According to r2SCAN, Ba5Bi2OTe (space group P4/mmm, #123) has an elastic stiffness c13 of 17.38 GPa, an elastic stiffness c33 of 58.77 GPa, an elastic stiffness c44 of 15.17 GPa, a VRH Poisson's ratio of 0.254, a polycrystalline longitudinal sound velocity of 3.177 km/s and an isotropic aggregate VS of 1.825 km/s.
According to r2SCAN, WC-type molybdenum monocarbide has an elastic stiffness c13 of 165.7 GPa, an elastic stiffness c33 of 889.3 GPa, an elastic stiffness c44 of 262.0 GPa, a VRH Poisson's ratio of 0.220, a polycrystalline longitudinal sound velocity of 8.973 km/s and an isotropic aggregate VS of 5.374 km/s. Measurements on MoC (hexagonal) find a Poisson's ratio of 0.204.
At the PBEsol level, RbNaBa2P2 (space group P-4m2) shows an elastic stiffness c13 of 14.76 GPa, an elastic stiffness c33 of 50.45 GPa, an elastic stiffness c44 of 6.44 GPa, a VRH Poisson's ratio of 0.330, a polycrystalline longitudinal sound velocity of 3.392 km/s and an isotropic aggregate VS of 1.709 km/s.
According to BEEF-vdW, Ca3AsBrCl2 (space group P4/mmm, #123) has an elastic stiffness c13 of 12.94 GPa, an elastic stiffness c33 of 84.70 GPa, an elastic stiffness c44 of 19.61 GPa, a VRH Poisson's ratio of 0.219, a polycrystalline longitudinal sound velocity of 4.891 km/s and an isotropic aggregate VS of 2.933 km/s.
At the HSE06+D3(BJ) level, Ca6SO2F6 (space group P-31m, #162) shows an elastic stiffness c13 of 60.71 GPa, an elastic stiffness c33 of 133.2 GPa, an elastic stiffness c44 of 59.21 GPa and a VRH Poisson's ratio of 0.277.
At the PBEsol level, MgScAg2 intermetallic (space group P4/mmm, #123) shows an elastic stiffness c13 of 69.29 GPa, an elastic stiffness c33 of 101.2 GPa, an elastic stiffness c44 of 48.02 GPa, a VRH Poisson's ratio of 0.327, a polycrystalline longitudinal sound velocity of 4.325 km/s and an isotropic aggregate VS of 2.192 km/s.
According to rVV10, TaMnPd6 intermetallic (space group P4/mmm, #123) has an elastic stiffness c13 of 139.5 GPa, an elastic stiffness c33 of 252.7 GPa, an elastic stiffness c44 of 108.0 GPa, a maximum local spin moment of 4.117 μB, a local orbital moment on the most magnetic species of 0.021 μB and a VRH Poisson's ratio of 0.301.
According to PBEsol, the strontium vanadium iron phosphide SrVFeP2 (space group I-4m2, #119) has an elastic stiffness c13 of 60.40 GPa, an elastic stiffness c33 of 94.47 GPa, an elastic stiffness c44 of 43.07 GPa, a maximum local spin moment of 1.351 μB, a VRH Poisson's ratio of 0.318 and a polycrystalline longitudinal sound velocity of 4.908 km/s.
At the HISS level, K5AgO2Te (space group P4/mmm, #123) shows an elastic stiffness c13 of 16.76 GPa, an elastic stiffness c33 of 48.59 GPa, an elastic stiffness c44 of 7.93 GPa, a VRH Poisson's ratio of 0.303, a polycrystalline longitudinal sound velocity of 3.720 km/s and an isotropic aggregate VS of 1.978 km/s.
According to PBEsol, the potassium lanthanum indium chloride KLaIn2Cl6 (space group R3, #146) has an elastic stiffness c13 of 10.68 GPa, an elastic stiffness c33 of 11.04 GPa, an elastic stiffness c44 of 4.80 GPa, a VRH Poisson's ratio of 0.384, a polycrystalline longitudinal sound velocity of 2.420 km/s and an isotropic aggregate VS of 1.051 km/s.
At the LDA level, BiGaO2S (space group P4mm, #99) shows an elastic stiffness c13 of 66.71 GPa, an elastic stiffness c33 of 135.9 GPa, an elastic stiffness c44 of 32.26 GPa, a VRH Poisson's ratio of 0.317, a polycrystalline longitudinal sound velocity of 4.903 km/s and an isotropic aggregate VS of 2.539 km/s.
According to PBEsol, RhCo3Ni2Al6 (space group I4/mmm) has an elastic stiffness c13 of 169.6 GPa, an elastic stiffness c33 of 214.5 GPa, an elastic stiffness c44 of 134.3 GPa, a maximum local spin moment of 0.282 μB, a VRH Poisson's ratio of 0.319 and a polycrystalline longitudinal sound velocity of 6.643 km/s.
According to PBEsol, Fe2CrCSn (space group P4/mmm, #123) has an elastic stiffness c13 of 115.8 GPa, an elastic stiffness c33 of 484.2 GPa, an elastic stiffness c44 of 98.63 GPa, a maximum local spin moment of 1.071 μB and a VRH Poisson's ratio of 0.258.
At the r2SCAN level, IrCu intermetallic (space group I41/amd, #141) shows an elastic stiffness c13 of 222.6 GPa, an elastic stiffness c33 of 383.2 GPa, an elastic stiffness c44 of 131.4 GPa, a VRH Poisson's ratio of 0.344, a polycrystalline longitudinal sound velocity of 4.839 km/s and an isotropic aggregate VS of 2.360 km/s.
At the r2SCAN level, the strontium palladium arsenide SrPdAs (space group P-6m2, #187) (using the BaPdAs cell parameters) shows an elastic stiffness c13 of 14.55 GPa, an elastic stiffness c33 of 68.01 GPa, an elastic stiffness c44 of 16.60 GPa, a VRH Poisson's ratio of 0.285, a polycrystalline longitudinal sound velocity of 3.717 km/s and an isotropic aggregate VS of 2.039 km/s.
According to r²SCAN+D3(BJ), Ca2Al2S5 (space group P-3m1) has an elastic stiffness c13 of 23.57 GPa, an elastic stiffness c33 of 66.18 GPa, an elastic stiffness c44 of 18.88 GPa and a VRH Poisson's ratio of 0.274.
According to r2SCAN, the strontium iron copper phosphide Sr2FeCuP2 (space group P-6m2, #187) (remark: not the ground state) has an elastic stiffness c13 of 34.64 GPa, an elastic stiffness c33 of 96.33 GPa, an elastic stiffness c44 of 37.75 GPa, a maximum local spin moment of 2.928 μB, a VRH Poisson's ratio of 0.235 and a polycrystalline longitudinal sound velocity of 5.170 km/s.
According to LDA, Ta2MnFeIr2Al2 (space group P-4m2, #115) has an elastic stiffness c13 of 201.9 GPa, an elastic stiffness c33 of 381.1 GPa, an elastic stiffness c44 of 126.5 GPa, a maximum local spin moment of 1.063 μB, a magnetocrystalline anisotropy energy (positive for an easy axis) of -0.034 meV atom⁻¹ and a K_MCA (> 0 for an easy axis) of -0.405 MJ/m³.
At the GFN1-xTB (tight binding) level, Mo3S5Se (space group P3m1, #156) (remark: doubtful: it relaxed to a cell whose proportions differ from the given one's by over 8%) shows an elastic stiffness c13 of 11.51 GPa, an elastic stiffness c33 of 74.48 GPa, an elastic stiffness c44 of 9.31 GPa and a VRH Poisson's ratio of 0.281.
At the AM05 level, the potassium barium antimonide KBaSb (space group P-62m, #189) shows an elastic stiffness c13 of 14.58 GPa, an elastic stiffness c33 of 43.95 GPa, an elastic stiffness c44 of 14.74 GPa, a VRH Poisson's ratio of 0.262, a polycrystalline longitudinal sound velocity of 3.183 km/s and an isotropic aggregate VS of 1.808 km/s.
According to r2SCAN, Cs2TeO4 (cesium tellurate) (space group I4/mmm, #139) has an elastic stiffness c13 of 22.41 GPa, an elastic stiffness c33 of 36.15 GPa, an elastic stiffness c44 of 19.38 GPa, a VRH Poisson's ratio of 0.202, a polycrystalline longitudinal sound velocity of 3.836 km/s and an isotropic aggregate VS of 2.343 km/s.
According to LDA, Fe2Co2Al (space group R-3m) has an elastic stiffness c13 of 103.7 GPa, an elastic stiffness c33 of 419.7 GPa, an elastic stiffness c44 of 91.54 GPa, a maximum local spin moment of 2.315 μB, a magnetocrystalline anisotropy energy (positive for an easy axis) of 0.095 meV atom⁻¹ and a K_MCA (> 0 for an easy axis) of 1.413 MJ/m³.
At the r²SCAN+D3(BJ) level, ZrTeFI (space group R3m) shows an elastic stiffness c13 of 9.74 GPa, an elastic stiffness c33 of 33.91 GPa, an elastic stiffness c44 of 8.41 GPa and a VRH Poisson's ratio of 0.289.
At the HSE06+D3(BJ) level, 3R-niobium disulfide shows an elastic stiffness c13 of 9.53 GPa, an elastic stiffness c33 of 75.82 GPa, an elastic stiffness c44 of 18.74 GPa and a VRH Poisson's ratio of 0.240.